Calculated properties

wurtzite AlN (P6_3mc), Os(Al), charge -1, spin 1, about C3v symmetry, nucleus: Al with 4 N at 1.82 to 1.90 Å, 3.14 Å from the atom with the most spin, mean of 6 alike by HSE (remark: the isotropic part lacks core polarization) → ²⁷Al Fermi contact coupling A_iso 8.97 MHz, b(²⁷Al) = (A_∥ − A_iso)/2 -0.71 MHz
(111) surface of germanium with every outermost atom terminated by a single hydrogen atom, etch step (*Ge)GeH3 + HF(g) → *GeH + GeH3F(g) (HF breaking the last Ge-Ge back bond), 1.25 nm² cell by r2SCAN+rVV10 → zero-point contribution to the activation barrier measured from the adsorbed reactant -0.08 eV, ΔE_ZPE of the transition state vs. separated reactants -0.03 eV, change in zero-point energy upon adsorption, before reaction 0.04 eV, ΔE_ZPE (separated reactants → separated products) 0.01 eV
o-HfO2 (Pca2_1), F(O)-C(O) pair, charge +2, spin 1/2, on the O site with 3 Hf at a mean 2.10 Å and the O site with 3 Hf at a mean 2.10 Å, about C1 symmetry, nucleus: O with 4 Hf at 2.12 to 2.23 Å, 4.61 Å from the atom with the most spin by r2SCAN on HSE06 geometries (remark: the electron may be partly the host's own; in a test radical the isotropic part was over 25% off the all-electron value) → ¹⁷O isotropic hyperfine coupling constant -7.95 MHz, ¹⁷O anisotropic hfi parameter (A∥ − a)/2 -1.60 MHz
a-InGaZnO (In:Ga:Zn = 10:1:1), O atom (bonded to 4 In at 2.09 to 2.25 Å), defect-free, quenched sample 7 by HSE06 on r2SCAN geometries (remark: such values missed their lab check; a learned potential made the glass) → ¹⁷O C_Q -3.77 MHz
V_O–F complex near the interface of Al2O3 with Ga-terminated GaAs(001), 0.1 Å into the amorphous Al2O3 from interface 1, the upper cation-terminated (001) face of GaAs against Al2O3 by TASK (remark: one site in one model; shallow levels aren't counted) → preferred charge state in the p-type limit (Fermi level at the GaAs VBM) 1 e, q (E_F at GaAs CBM) -1 e
4H-SiC, vanadium replacing Si next to Be replacing Si, in its lowest form at each charge by HSE (remark: not checked against measurements) → relaxation volume (charge state -1, electron reservoir at the VBM) 0.8 Å³, relaxation volume at charge -1, Fermi level at the bottom of the conduction band 0.4 Å³, gradient of formation energy against tensile biaxial strain, (001) plane, charge -1, p-type limit (E_F at VBM) -35 meV/%, minimum ∂E_form/∂ε over orientations, uniaxial tension along [100] with lateral relaxation, charge state -1, Fermi level at E_v -33 meV/%, formation energy change per unit tensile strain under [100] uniaxial stress, highest value over orientations, q = -1, E_F at the valence band maximum -4 meV/%
NiAl (Pm-3m), randomly placed V atoms on Al sites, 2.8 per 100 lattice sites, or 6% of the Al sites, begun with parallel moments by GGA-PBEsol → d_min(V–V) 2.78 Å, smallest separation between any vanadium atom and its nearest aluminum neighbour 2.85 Å, smallest separation between any vanadium atom and its nearest nickel neighbour 2.43 Å, d_min(Al–Al) 2.84 Å, smallest separation between any aluminum atom and its nearest nickel neighbour 2.45 Å, d_min(Ni–Ni) 2.74 Å
the reaction N2H4* → 2 NH2* on Ru(0001) precovered with 5.9 Cl per nm², 1.02 nm² cell by harmonic transition-state theory on rev-vdW-DF2 (remark: this method missed its lab check on clean surfaces' barriers; any barrier to entering the layer is left out) → log10 of the reactive sticking coefficient at 300 °C, neglecting site blocking by the layer 0.0
substitutional Si on the Ga site near the interface of Si3N4 on the polar faces of GaN, 1.5 Å into the GaN from interface 2, the N face, (000-1), of GaN against Si3N4, at a site bonded to 4 N by HISS (remark: one site in one model; shallow levels aren't counted) → lowest-energy charge state over the entire GaN bandgap 1 e
zinc-blende GaP (F-43m), Va(Ga)-S(P) pair, charge 0, spin 1, about C3v symmetry, nucleus: P with 4 Ga at 2.36 to 2.38 Å, 3.93 Å from the atom with the most spin, mean of 6 alike by PBEsol on HSE06 geometries (remark: the isotropic part lacks core polarization; in a test radical the isotropic part was over 25% off the all-electron value) → ³¹P Fermi contact hyperfine constant 13.2 MHz, axial hyperfine parameter b of phosphorus-31 (with A∥ = a + 2b) 8.36 MHz
tetragonal rutile SnO2, Zn(Sn)-Ga(Sn) pair, charge -2, spin 1/2, about Cs symmetry, nucleus: Ga with 6 O at 1.93 to 2.09 Å, part of the defect, 2.09 Å from the atom with the most spin by PBEsol on HSE06 geometries (remark: the isotropic part lacks core polarization) → isotropic hf interaction constant a of ⁶⁹Ga -54.5 MHz, b(⁶⁹Ga) (axial hf term, A∥ = a + 2b) -0.48 MHz
SiOₓ (amorphous, x = 1.5, cell formula Si44O66), one Ar atom, at one cell's bottleneck, in a ring of 8 Si and 7 O atoms, centred 2.11 Å from the nearest atom of the undisturbed glass, closest contact Ar to O 2.58 Å, at the transition state by r2SCAN+rVV10 (remark: the glass is a bond-switching model) → q_Bader(Ar) -0.01 e, maximum displacement d_max of any glass atom 0.55 Å, glass strain energy 0.56 eV
reaction CHCHCCHC* → CHCHCCH* + C* on Mo/Si-terminated tetragonal MoSi2(110) by rev-vdW-DF2 (remark: this method missed its lab check) → activation energy from the adsorbed reactant 1.35 eV
aqueous [TaO(C6H4NO2)(OH)3]⁻ ion, distorted octahedral, singlet, ligand bound by 1 carboxyl O and 1 ring N; ligand, in any protonation state: picolinate by B3LYP-D4/C-PCM with no outer waters → oxygen–hydrogen bond length for the most positive hydrogen 0.968 Å, zero-point energy (ZPE) 352.5 kJ mol⁻¹, CN(Ta) 6
α-cristobalite SiO2(101) surface with 4.9 single silanol groups per nm², band of the bend of OH bonded to Si (the lower in wavenumber of 2 such; one mode per cell) at the reacting site after the step O-SiMe3* + SiH(NMe2)3 → O-SiH(NMe2)2* + SiMe3(NMe2) (earlier: SiMe3(NMe2) binds at O-H and loses NMe2 as HNMe2), 1.6 nm² cell by GGA-PBEsol (remark: not checked against measurements; the product may have lower forms; rough, from few k-points) → infrared intensity per cell, sum of the two in-plane polarizations 64 km/mol
Hf1 O4 Zr1 (Cmmm), Rh(Zr) by HSE (remark: less sure for a partly filled d or f shell; the host's gap may be too narrow) → ε(+1/0) − E_v 0.96 eV, E_c − ε(+1/0) 4.40 eV, ε(0/-1) − E_v 1.72 eV, E_c − ε(0/-1) 3.64 eV, ε(-1/-2) − E_v 3.96 eV, E_c − ε(-1/-2) 1.39 eV
Ag_i in amorphous W39Si23N38, relaxed from the largest voids, mean over sites by r²SCAN (remark: not checked against measurements; a learned potential made the glass; an estimate, as the glass settled further at some sites) → formation energy in the Ag-rich limit (bulk Ag reference) 0.94 eV
Si3 Ti5 (P6_3/mcm), Zr(Ti), the lowest of the inequivalent sites by optB86b-vdW on r2SCAN geometries (remark: not checked against measurements) → dissolution energy of Zr with elemental bulk Zr and Ti as reference states -0.12 eV
(001) surface of SnF4, reaction Sn(dmae)* + 3 F* → Sn vacancy + SnF3(dmae)(g) (dmae = 2-dimethylaminoethoxide) at a top Sn atom (originally bonded to 6 F), 1.65 nm² cell by ωB97M-V//r2SCAN+rVV10 (remark: not checked against measurements) → etch product desorption energy 4.93 eV
aqueous conversion of [WO(C4H4O6)(OH)(H2O)] (distorted square pyramidal, doublet, ligand bound by 1 alcohol O and 1 carboxyl O, protonated at alcohol O and carboxyl O) to [WO(C4H5O6)(OH)2(H2O)2] (octahedral, doublet, ligand bound by 1 carboxyl O, protonated at alcohol O ×2 and carboxyl O), balanced by liquid water; ligand, in any protonation state: L-tartrate by LC-ωPBE-D3(BJ)/SMD//B3LYP-D4 with no outer waters (remark: not checked against measurements) → standard Gibbs free energy change at 25 °C 12.1 kJ mol⁻¹
amorphous In-Zn mixed oxide with a molar In-to-Zn ratio of 1:3, O atom (bonded to 5 Zn; to 4 Zn without the defect; 2.53 Å from the defect) at an O vacancy with one H 2.2 Å away (charge -1; as H on metal; the missing O was bonded to 1 In and 3 Zn; the metals nearest to the vacant site are Zn at 1.6 Å, In at 1.9 Å, Zn at 2.1 Å, Zn at 2.2 Å and Zn at 3.2 Å) by HSE06 on r2SCAN geometries (remark: such values missed their lab check; a learned potential made the glass; the structure isn't a minimum in HSE06; it may ionize in a larger cell; metals trap two of the electrons, and in HSE06 such forms are almost never as stable as charge +1) → ¹⁷O C_Q 1.57 MHz
Ir(111), with a quarter layer of O in fcc hollows (2×2), surface Ir atom (bonded to 9 Ir, and to Si of the adsorbate; 1.2 Å below the adsorbate-free surface's top heavy atom) beside reacted SiBr4 (split into Br2Si (on Ir and O) and 2 × Br (on Ir)), coverage 0.98 per nm² by PBEsol ΔSCF on r2SCAN+rVV10 geometries (remark: its lab check passed, but had no case like this; other products may be lower) → BE(Ir 4f7/2) relative to the Fermi edge with single-line experimental calibration 60.52 eV, XPS chemical shift of Ir 4f7/2 from the substrate component -0.29 eV
Ga1 In1 O4 Zn1 (P2/m), W(In)-Mg(Zn) pair, Ga and Zn ordered in rows, charge +2, spin 1/2, on the In site with 6 O at a mean 2.19 Å, about C1 symmetry, nucleus: Ga with 5 O at 1.85 to 2.11 Å, 3.63 Å from the atom with the most spin by r2SCAN on HSE06 geometries (remark: sensitive to the k-mesh) → ⁶⁹Ga quadrupole coupling constant 20.9 MHz, net spin within the atom's Voronoi cell 0.003 electrons
Al1 C1 V2 (P6_3/mmc), In(V) by r²SCAN (remark: not checked against measurements) → dissolution energy of In with elemental bulk In and V as reference states 3.97 eV
Mo (Im-3m), randomly distributed substitutional V on Mo sites, 25.0 per 100 lattice sites by r2SCAN on PBEsol geometries → estimated relative weight of Mo states in the Fermi-level PDOS 69 %, estimated relative weight of V states in the Fermi-level PDOS 31 %
chd adsorbed on Rh(111) precovered with 1.9 (MeCp) per nm², 1.57 nm² cell, chd: 1,3-cyclohexadiene by r2SCAN+rVV10//rev-vdW-DF2 (remark: the same calculation in rev-vdW-DF2 missed its lab check on clean surfaces; the slab's lower magnetic state isn't used; the clean surface's cell may differ in width) → adsorption energy penalty vs. the clean surface (positive = weaker binding) 0.28 eV
Cu (Fm-3m), freestanding 1.07 nm thick membrane with (100) surface orientation, made, 6 atomic layers, with 7.8 N atoms/nm² adsorbed in an ordered layer on the top face by RPBE on rescaled r2SCAN geometries (remark: not checked against measurements) → surface binding energy per adsorbed N atom with respect to ½ N2 (negative if favourable, not ZPE-corrected) 0.58 eV
anatase TiO2 (I41/amd), N on O's site, net spin 1 μB at charge +2 and 0 μB at charge +1, in a metastable form at charge +2 by r²SCAN (remark: one charge is never the lowest (negative U); such values missed their lab check) → Franck–Condon shift d_FC in charge state +2, from the geometry of charge state +1 1.17 eV, Huang–Rhys factor S for relaxation in charge state +2 from the geometry of charge state +1 29, 1D effective phonon energy ħΩ, charge +2, +2/+1 CCD 35 meV, Franck–Condon shift d_FC in charge state +1, from the geometry of charge state +2 1.07 eV, Huang–Rhys factor S for relaxation in charge state +1 from the geometry of charge state +2 27, 1D effective phonon energy ħΩ, charge +1, +2/+1 CCD 34 meV
orthorhombic antipolar Hf0.5Zr0.5O2 (space group No. 61, Pbca) containing barium on 3.12% of its cation sites and charge-balancing oxygen vacancies on 1.56% of its O sites, clamped to the polar phase's (111) plane at -2% biaxial strain, in its own lowest orientation, one quasi-random Zr16Hf15BaO63 cell by r²SCAN (remark: not checked against measurements) → calculated electronic band gap (counting any defect levels) 4.42 eV
amorphous In-Ga-Zn oxide (In:Ga:Zn = 1:2:1), O atom (neighbours Ga at 1.91 Å (which has 5 O), Ga at 2.14 Å (3 O), In at 2.16 Å (5 O), In at 2.26 Å (5 O); 3.78 Å from the defect) at an O vacancy holding one H (charge 0; as H on metal; the missing O was bonded to 2 Ga and 1 Zn; nearest metals Ga at 1.7 Å, Ga at 1.9 Å, Zn at 2.6 Å, Ga at 3.0 Å and Ga at 3.2 Å) by HSE06 on r2SCAN geometries (remark: a learned potential made the glass; it may ionize in a larger cell; this form is never the stable one in HSE06) → N_s↑ − N_s↓ in the atom's PAW sphere 0.008 electrons, p-orbital spin population in the atom's PAW sphere 0.039 electrons
Mo3 Si1 (Pm-3n), vacancy-mediated Mn diffusion, on Mo's site, paired with a vacancy of Mo by optB86b-vdW on r2SCAN geometries (remark: not checked against measurements; an upper bound; activation energies built on it missed their lab check) → migration barrier in all three dimensions 2.08 eV, energy of the highest solute–vacancy exchange transition state above the lowest-energy solute–vacancy pair 1.80 eV
amorphous In-Ga mixed oxide with a molar In-to-Ga ratio of 1:1, O atom (bonded to 3 In and 1 Ga at 1.88 to 2.28 Å), defect-free, quenched sample 5 by HSE06 on r2SCAN geometries (remark: such values missed their lab check; a learned potential made the glass; the sign means little, as η is near 1) → ¹⁷O C_Q 3.00 MHz